formula, space group, case, method, remark, result
Cs2RbCr3Se6, Cm, -, r2SCAN meta-GGA, doubtful: two programs disagree under PBEsol, hole effective mass (harmonic mean over directions) 0.996 m_0
CuPdPtCo, P4mm, "Ga_Cu center, 1 in 8", r2SCAN+rVV10, doubtful: it includes the strain energy of another functional's geometry, energy of substitution -1.46 eV